First-principles data

We ran LDA on YSF in P-6m2 and found that its computed E$_g$ is 1.45 eV.
When MgLaY in I4mm (+3.38% shear strain between [110] and [001]) is calculated with r2SCAN, the computed E$_g$ is 0.00 eV.
When ordered Ge$_{0.5}$Si$_{0.5}$O$_2$ in Cmmm (+1.5% shear strain between [001] and [100]) is calculated with HSE06, the computed E$_g$ is 5.26 eV.
When Ca2Al2Se5 in P-3m1 (+1.5% biaxial strain in the (0001) plane) is calculated with HSE06+D3, the computed E$_g$ is 1.59 eV.